Simulation summary

compound, space group, system, method, remark, result
OH-terminated amorphous TiO2 (4.1 OH nm⁻²), -, "reaction Ru(tmm)(CO)3 → Ru(tmm)(CO)2* + CO (Ru(tmm)(CO)3 = tricarbonyl(trimethylenemethane)ruthenium) at a full inhibitor layer of butanethiol (bound by BuSH + OH* → C4H9S* + H2O; 2.7 per nm²), less one molecule per cell,, A = 1.46 nm² per cell", HSE06-D3(BJ)//r2SCAN+rVV10, "not checked against measurements; from a constrained structure, not a true saddle; one patch of a glass that a learned potential made", "ΔE_TS (vs. separated reactants) 1.25 eV; E_a from the adsorbed state 1.94 eV; shift of the transition-state energy by the inhibitor, inhibited less uninhibited surface, each at its best site 0.45 eV"
ring cleavage of surface-bound cyclo[CCCHCHCHCH] to give the open-chain species CCHCHCHCHC* on Ru(0001), -, -, optB88-vdW//rev-vdW-DF2, the same calculation in rev-vdW-DF2 missed its lab check, forward activation barrier from the adsorbed reactant 0.84 eV
orthorhombic Pca2₁ HfO2, -, "stress-free, uniform polarization reversal with the polar and spacer layers swapping roles", LDA, the same calculation in r2SCAN+rVV10 missed its lab check; another path to the same state is lower; real films switch at far lower fields, "E_c (intrinsic, max. path slope, forward) 22.8 MV/cm; ideal coercive field from the steepest point of the switching energy profile, backward 22.8 MV/cm"
Ir(MeCp)(cod) adsorbed on Ir(111) precovered with 0.6 (MeCp) per nm², -, "1.61 nm² cell, cod: 1,5-cyclooctadiene", optB88-vdW//rev-vdW-DF2, the same calculation in rev-vdW-DF2 missed its lab check on clean surfaces, adsorption energy E_ads (negative = bound) -1.36 eV
single Ir atom on free-standing 1L 1H-MoS2 with one S vacancy in the upper face at ε = +4% (biaxial tension), -, at the saddle point for penetration through the sheet, r2SCAN+rVV10, -, height above the mid-plane of the sheet -1.23 angstrom; Q_B(Ir) -0.07 e; Hirshfeld moment on Ir 0.17 Bohr magnetons; total spin moment M_tot 1 Bohr magnetons; shortest Ir–S interatomic distance 2.15 angstrom; shortest Ir–Mo interatomic distance 2.52 angstrom
(111) surface of TiN with a full oxygen overlayer where the next nitrogen layer would lie and hydrogen on every third oxygen atom, -, "O atom (bonded to H and C; accepting an H bond from O, donating an H bond to O) of intact adsorbed hexafluoroacetylacetone (enol), areal coverage of 1.08 per square nanometer", r2SCAN ΔSCF on r2SCAN+rVV10 geometries, "its lab check passed, but had no case like this; an idealized termination; a bond of the surface opens", "O 1s binding energy (referenced to the Fermi level, calibrated to one measured line) 533.60 eV"
dizirconium silicide, I4/mcm, Zr self-interstitial, r2SCAN + transition-state theory with r2SCAN vibrations, this method missed its lab check on diffusion in compounds, log10 of the defect diffusion coefficient along the c axis in cm²/s at 300 °C -5.3
amorphous In-Ga-Zn oxide (In:Ga:Zn = 1:2:1), -, "O atom (bonded to 2 Ga and 1 Zn; 3.58 Å from the defect) at an O vacancy (charge +2; the missing O was bonded to 2 In and 1 Ga; nearest metals Ga at 2.0 Å, In at 2.0 Å, In at 2.9 Å, In at 3.4 Å and Ga at 3.5 Å)", r2SCAN, "not checked against measurements; a learned potential made the glass; includes a lasting rearrangement of the glass; without the cell's charged background, about 0.2 eV higher per unit of positive charge; with the core hole its sign may differ", "ΔE_B(O 1s, initial state) with respect to the pristine-film O average 0.05 eV; initial-state O 1s core-level binding energy shift relative to the same atom in the defect-free structure -0.14 eV"